Simulation summary

With HSE06, we obtain for an osmium substitutional on gallium in zinc blende GaP in F-43m (charge 0, spin 1/2, about C3v symmetry, nucleus: P with 4 Ga at 2.36 Å, 5.88 Å from the atom with the most spin, mean of 3 alike) (remark: the isotropic part lacks core polarization) a ³¹P HFC A_xx (principal value of smallest magnitude) of 39.2 MHz, a median-magnitude eigenvalue of A(³¹P) of 40.1 MHz and a ³¹P principal hyperfine coupling constant (largest in magnitude) of 49.8 MHz.